At the r2SCAN level, cubic Mg6GeO8 (Fm-3m) shows a Frohlich binding (hole) of 461 meV and a Frohlich binding (electron) of 148 meV.
At the r2SCAN level, orthorhombic MgZnO2 (Pna21) shows a Frohlich binding (hole) of 266 meV and a Frohlich binding (electron) of 87 meV.
At the r2SCAN level, AlN (F-43m) shows a Frohlich binding (hole) of 208 meV and a Frohlich binding (electron) of 85 meV.
According to r2SCAN, hexagonal W3MoS8 (P-6m2) has a Frohlich binding (hole) of 0.2 meV and a Frohlich binding (electron) of 0.3 meV.
According to r2SCAN, tetragonal AuInSe2 (P-421m) has a Frohlich binding (hole) of 25 meV and a Frohlich binding (electron) of 16 meV.
At the r2SCAN level, In3AlAs4 (P-43m) shows a Frohlich binding (hole) of 9 meV and a Frohlich binding (electron) of 3 meV.
At the r2SCAN level, monoclinic InAl3N4 (Cm) shows a Frohlich binding (hole) of 167 meV and a Frohlich binding (electron) of 58 meV.
At the r2SCAN level, chalcopyrite CuBSe2 shows a Frohlich binding (hole) of 7 meV and a Frohlich binding (electron) of 7 meV.
At the r2SCAN level, BeGeAs2 (I-42d) shows a Frohlich binding (hole) of 3 meV and a Frohlich binding (electron) of 3 meV.
According to r2SCAN, fischesserite Ag3AuSe2 has a Frohlich binding (hole) of 13 meV and a Frohlich binding (electron) of 6 meV.
According to r2SCAN, tetragonal FeAl3 (iron trialuminide) (P42/mnm) has a Frohlich binding (hole) of 13 meV and a Frohlich binding (electron) of 16 meV.
At the r2SCAN level, tetragonal MgGa2SiN4 (I-42m) shows a Frohlich binding (hole) of 123 meV and a Frohlich binding (electron) of 60 meV.